We ran r2SCAN on In4B9Se9 in P-1 and found that its ΔHf is -0.3 eV per atom.
We ran Boltzmann equation in PET-MAD, on a structure that the potential relaxed and DFT didn't on Be2SiO4 in I-42d (temperature: 300) and found that its off-diagonal fraction κOD/κL at room temperature (phonon Boltzmann transport, MLFF) is 0.93 %, its four-phonon scattering fraction for heat-carrying phonons at room temperature (BTE, MLIP) is 1.9 %, its phonon mean free path at 50% cumulative lattice thermal conductivity at room temperature (BTE, machine-learning potential) is 126.1 nm, its κ_lat (a axis, 300 K, MLIP-BTE) is 89.63 W m⁻¹ K⁻¹, its MLIP-BTE κl ∥ b at room temperature is 89.63 W m⁻¹ K⁻¹ and its c-axis phonon thermal conductivity κph at room temperature (Boltzmann transport equation, MLFF) is 88.56 W m⁻¹ K⁻¹.
We ran DD-r2SCANH on LiH in P63/mmc and found that its offset of the lowest direct gap above the band gap computed with DD-r²SCANH is 1.41 eV.
We ran r2SCAN+rVV10 on Sr2PtAu in Fm-3m and found that its incompressibility is 56 GPa.
We ran r2SCAN on Li2BaY2ZrTe5 in P3m1 and found that its net magnetization is 0.0 μ_B/atom.
Experiment gives CaB2O4 (calciborite, Pccn) a density of 2.878 g/cm³. We ran r2SCAN on CaB2O4 in P63 (no spin) and found that its ρ is 3.34 g/cm3 and its cohesive energy is 6.60 eV per atom.
Measurements on Ta (bcc, Im-3m) find a mean surface energy of 2.8 J/m². We ran r2SCAN on the beta-Ta (221) surface in P42/mnm and found that its surface energy is 2.9 J m⁻².
When Cs2AuPO4 in C2/m is calculated with r2SCAN, the clamped-ion dielectric permittivity ε(∞) is 3.03, the lowest Γ-point optical vibrational wavenumber is 38 cm^-1 and the ω_max(Γ) with LO–TO splitting is 1139 cm^-1.
We ran r2SCAN+rVV10 on Li2PbSnBi6 in R3m and found that its net magnetization is 0.0 μ_B/atom.
Experiment gives Sr5Al2Sb6 (Pnma) a bulk modulus of 37.2 GPa (speed of sound). We ran r2SCAN+rVV10 on Sr5Al2Sb6 in Pbam and found that its incompressibility is 40 GPa.
When Li2CaYPd2SnSb in P-4m2 is calculated with r2SCAN+rVV10, the ρ is 6.54 g/cm3 and the cohesive energy is 3.97 eV per atom.
When YTe2Se in Cmcm is calculated with r2SCAN, the r2SCAN resistivity of a square wire of width 8 nm at room temperature is 28.6 μΩ cm.
We ran r2SCAN+rVV10 on the Li2SnS3 (10-1) surface in C2/m and found that its surface energy is 0.5 J m⁻².
Experimentally, GaAs (zincblende, F-43m) has a thermal conductivity of 44 W/(m K) (298 K). We ran r2SCAN on wurtzite GaAs (temperature: 300) and found that its LTC in the direction of easiest heat flow at room temperature from the phonon Boltzmann equation at the r2SCAN level is 38.58 W m⁻¹ K⁻¹, its average lattice thermal conductivity κL at room temperature without isotope scattering (Boltzmann transport equation, r2SCAN) is 38.77 W m⁻¹ K⁻¹, its fractional four-phonon contribution to the inverse lifetime of heat-carrying phonons at room temperature from Boltzmann transport theory at the r2SCAN level is 10.4 %, its mean free path above which phonons carry half of the heat at room temperature (Boltzmann transport, r²SCAN) is 144.9 nm, its aa component of the lattice thermal conductivity tensor at room temperature (BTE with r2SCAN force constants) is 38.58 W m⁻¹ K⁻¹ and its b-axis lattice thermal conductivity at room temperature from the Boltzmann transport equation with r2SCAN is 38.58 W m⁻¹ K⁻¹.
We ran r2SCAN on NiCo2Te4 in C2/m and found that its cell volume per atom is 20 Å3/atom.
We ran r2SCAN on the (0001) surface of Al3B19N16 in P-3m1 and found that its surface energy is 0.1 J m⁻².